Calculated properties

## Pt2Se3S, 2D sheet
PET-OMat-S (machine-learned potential) results
remark: doubtful: the cell and its end members may not have kept one structure
mixing enthalpy ΔH_mix with respect to PtS2 and PtSe2 in the same 2D structure: 10.59 meV per atom